Calculated properties

Formula  Space group  System  experiment  Functional  Result
3R-molybdenum diselenide  -  -1% uniaxial strain along [0001]  unstrained MoSe2 (P63/mmc): smallest direct gap 1.42 eV (bulk)  HSE12  theoretical smallest direct gap 2.179 eV
SrMnWO6  P312  -  -  PBEsol+DMFT  max. long-lived d moment (PM state) 2.949 Bohr magnetons; maximum instantaneous local moment of a d shell 3.151 Bohr magnetons